With r2SCAN meta-GGA, we obtain for a Zn atom (bonded to 4 O; 3.87 Å from the defect) at an O vacancy holding one H (charge -1; as H on metal; the missing O was bonded to 1 In, 1 Ga and 2 Zn; nearest metals Ga at 1.7 Å, Zn at 2.0 Å, Zn at 2.4 Å, In at 3.1 Å and Ga at 3.2 Å) in a-InGaZnO₄ (remark: not checked against measurements; a learned potential made the glass; it may ionize in a larger cell; metals trap two of the electrons, and in HSE06 such forms are almost never as stable as charge +1; without the cell's charged background, about 0.2 eV higher per unit of positive charge; with the core hole its sign may differ) a Zn 1s binding energy shift without final-state effects, relative to the Zn average in the defect-free film of 0.10 eV and an initial-state ΔBE(Zn 1s) vs. the same atom without the defect of -0.21 eV.